Simulation summary

crystal & symmetry & method & E_f [eV atom⁻¹] & experiment \\
\hline
Cu2SeO6 & P-1, No. 2 & r²SCAN+rVV10 & -0.6 & - \\
Bi4O5S & Pbcn, No. 60 & r²SCAN & -1.1 & - \\
Ba2SmOsO6 & Fm-3m & r²SCAN & -2.7 & - \\
orthorhombic MnNaO2 & - & r²SCAN+U & -2.1 & - \\
SnAlO2 & P1, No. 1 & r²SCAN+rVV10 & -2.4 & - \\
RhInSrO4 & Pnma, No. 62 & r²SCAN & -1.9 & - \\
Au2RuTe3 & Cm & r²SCAN+rVV10 & -0.2 & - \\
V11MnN6H2 & P1, No. 1 & GGA-PBEsol & -1.0 & - \\
AlBeZnSi2BN6 & P1, No. 1 & r²SCAN & -1.2 & - \\
TaRuAgO5 & Pca21, No. 29 & r²SCAN & -1.8 & - \\
Rh3TaGe & Pnma, No. 62 & r²SCAN & -0.6 & - \\
AuFeZnSe3 & P21, No. 4 & r²SCAN+rVV10 & -0.4 & - \\
WBi3 & R-3m & r²SCAN+rVV10 & 0.4 & - \\
Zn3Sb2As4 & P21/c & r²SCAN+rVV10 & -0.2 & - \\
FeBiO3 & P213, No. 198 & r²SCAN+U & -1.4 & - \\
W3O8 & C2/m, No. 12 & r²SCAN+U & -2.1 & W3O8 (monoclinic): formation enthalpy = -2274 kJ/mol (298 K) \\
Mg3GeO5 & P21/m, No. 11 & r²SCAN & -2.7 & - \\
Bi2FeW & P3, No. 143 & r²SCAN+rVV10 & 0.1 & - \\
VTi2Sr3N6 & P4/nmm, No. 129 & r²SCAN & -1.5 & - \\
TiSeF8 & P-1, No. 2 & r²SCAN+rVV10 & -2.7 & - \\
Sr2RbAsI2 & R-3m, No. 166 & r²SCAN & -1.7 & - \\
CaAuGaO4 & C2/c & r²SCAN & -1.8 & - \\
Zr3Se5 & C2/m, No. 12 & r²SCAN+rVV10 & -1.6 & - \\
Ba3VO4(PO4) & R3m & r²SCAN+U & -3.2 & - \\